At the optB88-vdW//rev-vdW-DF2 level, bond scission in adsorbed SiFN(CH3)2 yielding SiN(CH3)2* + F* on the Ni/Si termination of NiSi(010) (Miller indices for b < a < c) (remark: not checked against measurements) shows a reaction energy for separately adsorbed reactants and products of 0.13 eV.

According to r2SCAN-D4/SMD//B3LYP-D4, the cleavage of the Si–O bond by H3PO4 in water for the Si(OH)3-OSiH3 cluster model of SiO2 (associative path, 1 extra explicit water, 1 M etchant) (remark: this method missed its lab check) has a ΔG(separated reactants → product complex) at 25 °C of 23.7 kJ mol⁻¹.

At the HSE06 hybrid DFT level, a N_O-Zr_Al pair in corundum (Al2O3) (minimum-energy configuration at every charge state) (remark: the supercell may bias an open shell's anisotropy; not checked against measurements) shows a linear strain dependence of the formation energy under in-plane biaxial tension on (001), defect charge +1, Fermi level pinned at the valence band edge of -271 meV/%, a rate of change of the formation energy with uniaxial-stress tensile strain along [100], q = +1, Fermi energy at the valence band edge, lowest value over orientations of -112 meV/% and a formation energy change per unit tensile strain under [100] uniaxial stress, highest value over orientations, q = +1, EF at the valence band maximum of -85 meV/%.

At the r2SCAN-D4/SMD//B3LYP-D4 level, the aqueous cleavage of the Si-O bond of Si(OSiH3)(OH)2-OSiH3 (a cluster model of SiO2) by OH⁻ (4 further explicit waters, etchant at 1 mol/L, associative path) (remark: this method missed its lab check) shows a Gibbs energy of activation at 25 °C taken as the largest increase from the reactants or any preceding minimum of 65.8 kJ mol⁻¹ and a log10 of the reaction rate per bond in 1/s from the Eyring equation at 25 °C with 1 M etchant of 1.3.

At the optB88-vdW//rev-vdW-DF2 level, the dissociation of adsorbed MoOBr into adsorbed MoBr and adsorbed O on the Si-terminated (110) surface of Mo3Si precovered with 8.9 O per nm² (supercell area of 1.35 nm²) (remark: the same calculation in rev-vdW-DF2 missed its lab check on clean surfaces' barriers; the surface itself rearranges; the layer has a lower arrangement that the search missed; the layer rearranges into a higher form than its reference, and a lower one may exist) shows a transition-state energy relative to the adsorbed reactant of 0.78 eV.

According to PBE0-D3(BJ)/SMD//B3LYP-D4, Ge–O bond cleavage in Ge(OH)3-OSiH3 (a cluster model of SiGe oxide) by HF in aqueous solution (4 additional explicit water molecules, 1 M etchant, associative mechanism) (remark: this method missed its lab check; the change with temperature is unreliable) has a log10 of the reaction rate per bond in 1/s from the Eyring equation at 80 °C with 1 M etchant of 5.3.

According to B2GP-PLYP-D3(BJ)//ωB97X-D3(BJ), gas-phase e⁻ + NbF5(OC4H8) → [NbF5]⁺ + OC4H8 + 2 e⁻ (thf: tetrahydrofuran) (remark: not checked against measurements) has a 0 K thermochemical threshold energy of 14.48 eV.

At the r2SCAN meta-GGA level, B on Ga's site next to P on N's site in wurtzite GaN (P63mc) (charge 0, Cs symmetry, local vibrational mode: the 5th highest of 7, in a phonon gap) shows a modal KE fraction (N neighbour, 1.65 Å from defect B) of 0.02.

According to r2SCAN meta-GGA, As_Al near the Al2O3/cation-terminated In0.5Ga0.5As(001) interface (1.5 Å into the amorphous Al2O3 from interface 1, the upper cation-terminated (001) face of In0.5Ga0.5As against Al2O3, at a site bonded to 4 O) (remark: one site in one model; one charge is only metastable; not converged with the cell's size; the same calculation in HSE06 missed its lab check) has a 0/-1 trap level above the In0.5Ga0.5As valence band edge of 1.25 eV.

At the harmonic transition-state theory on optB88-vdW//rev-vdW-DF2 level, the bond-breaking step (CH3)3CNH2* → CH3C(CH2)(CH3)NH2* + H* on iodine-precovered molybdenum (110), 5.3 I nm⁻² (supercell area of 1.12 nm²) (remark: the same calculation in rev-vdW-DF2 missed its lab check on clean surfaces' barriers; may be too fast, as any rise to the separated fragments isn't counted) shows a log10 of the forward rate constant in s⁻¹ at 200 °C of 2.7, a log10 of the forward rate constant in s⁻¹ at 300 °C of 4.4 and a log10 of the forward rate constant in s⁻¹ at 400 °C of 5.5.

According to DFT-LDA, polar Pca2₁ ZrO2 with cation-site fractions of 6.25% Zn and 6.25% Mo (0 GPa, one Zr28Zn2Mo2O64 quasirandom supercell, spatially uniform +P to −P switching, cross-plane oxygen motion through Pbcm) (remark: the same calculation in r2SCAN+rVV10 missed its lab check; real films switch at far lower fields) has an intrinsic coercive field from max. dE/dP along the path, forward switching of 13.0 MV/cm and an Ec,int from the path's maximum slope, backward direction of 11.8 MV/cm.

According to DFT-LDA, a bilayer of α-In2Se3-type In2S3 (fourfold side up) on α-In2Se3-type In2S3 (fourfold side down) in AbBcA AcBbA stacking (layers pressed together at 4 GPa, registry given from bottom to top, anions as capital letters) (remark: not checked against measurements; a layer's own planes slip at some shifts, so it may keep its form only by symmetry) has an energy (enthalpy) relative to AbBcA BaCcB stacking of 341.51 meV per unit cell and a van der Waals gap (distance between facing atomic planes) of 3.175 angstrom.

According to DFT (PBEsol), the band of the antisymmetric C-H stretch of CH3 bonded to N (the higher in wavenumber of 2 such; one mode per cell) at the reacting site after the step O-HfCl3* + MeNH2 → O-HfCl2(NHMe)* + HCl (earlier: HfCl4 binds at O-H and loses Cl as HCl) on SiO2(101) (α-cristobalite, 4.9 single silanols/nm²) (1.6 nm² surface cell) (remark: not checked against measurements; another conformer than in r2SCAN+rVV10; the product may have lower forms; rough, from few k-points) has an absolute IR intensity A per cell (E ∥ surface, both directions summed) of 0.8 km/mol.

At the PBEsol ΔSCF on r2SCAN+rVV10 geometries level, an O atom (bonded to 3 Ta of the surface; one of 3 alike) of reacted O3 (split into 3 × O (on Ta)) on bare Ta(110) (coverage 0.81 per nm²) (remark: not checked against measurements; other products may be lower) shows an O 1s XPS BE shift (ref. O bonded to O in O3 gas, adsorbate-free surface WF added) of -6.14 eV.

At the rev-vdW-DF2 level, Ni(CO)4* → Ni(CO)3* + CO* on the (110) face of NiAl, Al/Ni-terminated, with 2.1 C2H5 nm⁻² preadsorbed (supercell area of 0.94 nm²) (remark: this method missed its lab check on clean surfaces' barriers; the clean surface was searched harder than the layer; no saddle was found on the path; the clean surface's value is doubtful) shows a difference in the proposed energy profile's maximum, precovered minus clean surface, with the gas phase as energy zero of 0.10 eV.

At the DFT (PBEsol) level, the band of the Hf-Cl stretch of Cl bonded to Hf (the lower in wavenumber of 2 such; one mode per cell) at the reacting site before the step O-H* + O-HfCl3* → (O)2HfCl2* + HCl (earlier: HfCl4 binds at O-H and loses Cl as HCl; one surface proton had also moved) on hydroxylated (001) surface of monoclinic HfO2 with 7.6 bridging OH groups per nm² (1.1 nm² surface cell) (remark: not checked against measurements; less sure, as it couples to atoms that were held) shows an out-of-plane IR intensity per cell of 8.8 km/mol.